Simulation summary

According to r2SCAN+rVV10, the reaction SnCl4 → SnCl3* + Cl* on germanium (100) surface, 2×1 dimer reconstruction, with one hydrogen atom on each dimer atom (lateral cell area: 1.28 nm²) has a d_Sn-Ge (new bond, product state) of 2.61 angstrom and a d_Cl-Ge (new bond, product state) of 2.20 angstrom.
According to r2SCAN+rVV10, the reaction SnCl2(g) + H* → SnHCl2* (insertion in a surface bond) at a surface Ge atom next to Si on Si(001)-(2×1):H (periodic cell with a 2.36 nm² cross section) has a length of the new tin–germanium bond in the reaction product of 2.60 angstrom and a length of the new tin–hydrogen bond in the reaction product of 1.72 angstrom.